PET-OMAD-S (machine-learned potential) predicts that the NaCa3Bi2H (100) surface in Immm (4.6 Å thick film) has a surface energy of 0.62 J m-2. SCAN+rVV10 gives Hg substituting for Tl in Tl3TaS4 in I-43m (1 in 12) a net spin magnetization integrated over the cell of 0.999 μ_B and a maximum spin magnetic moment on a single atom of 0.321 μ_B. WC gives silicon at the oxygen position (SiO) in pyrite-type ruthenium oxide (Si doping level: 12.5%) a DOS near EF (about ±0.4 eV) of 0.779 states/eV per atom. DFT (LDA) predicts that a (10-10) slab of MgLaCu2 (approximately 8 Å thick, with Co on the outermost Cu sites) has a total magnetic moment per atom of 0.12 μB/atom. DFT (LDA) predicts that a neutral Y vacancy (site 2 of 2) in Y3Cu4Si2 in C2/m (27-atom cell) has a DOS near EF (about ±0.4 eV) of 0.537 states/eV per atom. DFT (LDA) gives the (100) surface of HfCu2Si2 in I4/mmm (5.5 Å film) (remark: doubtful) an electron work function of 4.60 eV. BLYP gives the TaTiSi2 (11-20) surface in R-3m (5.4 Å thick film) an electron work function of 3.86 eV. PET-OMat-S (machine-learned potential) predicts that CoCu3Sn6 in P2_1/c has an incompressibility of 72 GPa.